First-principles data

At the r²SCAN level, DyFe2Co2B (Cmm2) (remark: 4f moments left out) shows a maximum on-site magnetic moment of 2.88 Bohr magnetons, a volume magnetization μ0M of 0.00 T, an abs(P(EF)) of 0.00 % and an energy gain of the FM state over the most stable alternative spin configuration of -14 meV per magnetic atom. Measurements on DyFe2Co2B (P6/mmm) find a saturation moment per atom of 0.667 μB.